An ordered alloy formed by replacing 1 out of every 16 Cu atoms with Ta in copper in Fm$\bar{3}$m (neutral Cu15Ta cell of symmetry Im-3m, in tension along [110], other stresses relaxed) was studied in DFT (PBEsol) (remark: not checked against measurements; earlier instabilities weren't tested), where its ideal tensile strength σ$_{ideal}$ at the first Cauchy stress maximum equals 4.42 GPa, its critical engineering strain ε$_{c}$ at peak tensile stress equals 6.2 % and its Δσ$_{ideal}$/σ$_{ideal}$(pure host) equals -22.1 %.
indium(III) arsenide in F$\bar{4}$3m (under a constant hydrostatic tension of 2 GPa, in tension along [100], other stresses relaxed, stress and strain counted from the hydrostatic state) was studied in DFT (r2SCAN) (remark: not checked against measurements), where its ideal tensile strength σ$_{ideal}$ at the first Cauchy stress maximum equals 14.1 GPa and its critical engineering strain ε$_{c}$ at peak tensile stress equals 35 %.
Within RPBE, KTO in Pm$\bar{3}$m (cubic perovskite structure, in tension along [111], other stresses relaxed) (remark: the same calculation in r2SCAN missed its lab check; in r2SCAN an instability sets in before the peak) is found to have an ideal tensile strength σ$_{ideal}$ at the first Cauchy stress maximum of 63.8 GPa.
Within DFT (r2SCAN), an ordered alloy formed by replacing 1 out of every 16 W atoms with Rh in tungsten in Im$\bar{3}$m (neutral W15Rh cell of symmetry Pm-3m, in tension along [100], other stresses relaxed) (remark: not checked against measurements; earlier instabilities weren't tested) is found to have an ideal tensile strength σ$_{ideal}$ at the first Cauchy stress maximum of 26.0 GPa, a critical engineering strain ε$_{c}$ at peak tensile stress of 13.9 % and a Δσ$_{ideal}$/σ$_{ideal}$(pure host) of -19.5 %.
Within RPBE, Os in P63/mmc (in tension along [10-10], other stresses relaxed) (remark: the same calculation in r2SCAN missed its lab check; in r2SCAN an instability sets in before the peak) is found to have an ideal tensile strength σ$_{ideal}$ at the first Cauchy stress maximum of 47.6 GPa.
An ordered alloy formed by replacing 1 out of every 16 Ru atoms with W in ruthenium metal in P6$_{3}$/mmc (neutral Ru15W cell of symmetry P-6m2, in tension along [0001], other stresses relaxed) was studied in RPBE (remark: not checked against measurements; earlier instabilities weren't tested; the pure host has one before its peak), where its ideal tensile strength σ$_{ideal}$ at the first Cauchy stress maximum equals 40.9 GPa, its critical engineering strain ε$_{c}$ at peak tensile stress equals 11.9 % and its Δσ$_{ideal}$/σ$_{ideal}$(pure host) equals 2.8 %.
antimony(III) telluride in R$\bar{3}$m (tetradymite structure, in tension along [0001], other stresses relaxed) was studied in r2SCAN+rVV10 (remark: this method missed its lab check), where its ideal tensile strength σ$_{ideal}$ at the first Cauchy stress maximum equals 1.26 GPa and its normalised ideal strength σ$_{id}$/E equals 0.050.
platinum silicide in Pnma (MnP-type structure, axes b < a < c, in tension along [010], other stresses relaxed) was studied in DFT (PBEsol) (remark: the same calculation in r2SCAN missed its lab check; in r2SCAN the structure is unstable, or nearly so, even before it's strained; earlier instabilities weren't tested), where its ideal tensile strength σ$_{ideal}$ at the first Cauchy stress maximum equals 17.6 GPa.